Calculated properties

The (103) surface of Ni7AlAs2 [I4/mmm] (no spin) was studied in r2SCAN, where its surface energy per unit area equals 1.58 J/m². A (101̄0) slab of GeN₂Ti₃ [P6₃/mmc] was studied in r2SCAN, where its surface energy per unit area equals 1.60 J/m². The (114) surface of HfZn3Ga3 [P4/mmm] was studied in r2SCAN, where its surface energy per unit area equals 0.84 J/m². A (111) slab of CrIr₃ [Pm3̄m] was studied in r2SCAN, where its surface energy per unit area equals 2.65 J/m².